Computed values

| crystal | space group | case | lab value | theory | remark | calculated band gap [eV] |
|---|---|---|---|---|---|---|
| InCrHf2 | Cmmm, #65 | - | - | HSEsol | - | 0.0 |
| Zn3HgS4 | R3m, #160 | - | - | DD-RSH-CAM | - | 2.3 |
| ZnMg4S5 | I-4m2, #119 | - | - | SCAN+rVV10 | - | 3.6 |
| Al7GaN8 | Cmmm, #65 | -1% biaxial strain in the (001) plane | - | DFT-PBEsol | - | 3.4 |
| RuSc2Mg | P4/mmm, #123 | - | - | hybrid DFT (HSE06) | - | 0.0 |
| GaAl2PAs2 | I-4m2 | +3.6% biaxial strain in the (001) plane | - | DD-RSH-CAM | - | 1.7 |
| BiSbAs2 | R3m, #160 | -1% uniaxial strain along [1-100] | - | HSEsol | - | 0.0 |
| Ag2YSr | P4/mmm, #123 | - | - | optB88-vdW | - | 0.0 |
| Sc3InO6 | R-3, #148 | - | - | ωB97X | - | 10.7 |
| Mn3Cd3Se4Te2 | P3m1, #156 | - | - | HLE17 | not the ground state | 0.8 |
| Y3CuZrS7 | P63mc | - | - | hybrid DFT (HSE06) | - | 2.6 |
| HgAg2Cl3I | P1, #1 | - | - | DD-r²SCANH | - | 3.6 |
| Sn4CaSrSe6 | C2/m, #12 | - | - | DFT-PBEsol | - | 0.4 |
| Al2AuPt2Zr3Mg | Amm2, #38 | - | - | hybrid DFT (HSE06) | - | 0.0 |
| AlTiSc2N | P4/mmm, #123 | - | - | hybrid DFT (HSE06) | - | 0.0 |
| hexagonal BN | - | - | band gap 6.1 eV (h-BN) | GW (G0W0@r²SCAN) | - | 6.1 |
| BeSe | P4/nmm, #129 | -1% uniaxial strain along [100] | unstrained BeSe (adamantine, F-43m): band gap 4.3 eV (300 K) | HSE06+D3 | - | 3.5 |
| AlCuCoTi | Pmm2, #25 | - | - | SOGGA | - | 0.0 |
| Pb6S2Te3Se | Cm, #8 | - | - | hybrid DFT (HSE06) | doubtful: the cells may differ in a second way, such as a distortion that only some of them made, so their differences needn't come from the stated change | 1.0 |
| NiSbSe | Pmn2_1, #31 | - | - | r²SCAN+rVV10 | - | 0.0 |
| Ta5Cu | Cmmm | - | - | hybrid DFT (HSE06) | - | 0.0 |
| Sn2GeSi2 | R-3m, #166 | +1.6% biaxial strain in the (0001) plane | - | DFT (LDA) | - | 0.0 |
| MoMnN2 | P6_3/mmc, #194 | - | - | DFT (r2SCAN) | not the ground state | 0.2 |
| Bi4Sr4Rb3K | I4mm, #107 | +3.6% biaxial strain in the (001) plane, other dimensions held | - | hybrid DFT (HSE06) | - | 1.0 |